We ran r2SCAN+U on orthorhombic manganese hafnium oxide (MnHfO3) (Cmcm, No. 63) and found that its V/N is 10.8 Å^3/atom.

We ran r2SCAN meta-GGA on tetragonal cobalt iron nitride (CoFeN2) (I-42d, No. 122) and found that its V/N is 10.3 Å^3/atom.

We ran r2SCAN+rVV10 on orthorhombic cesium sodium aluminum arsenide (Cs2NaAlAs2) (Ibam, No. 72) and found that its V/N is 30.4 Å^3/atom.

We ran r2SCAN+rVV10 on hexagonal manganese cobalt arsenide (MnCoAs) (P-62m, No. 189) and found that its V/N is 13.0 Å^3/atom.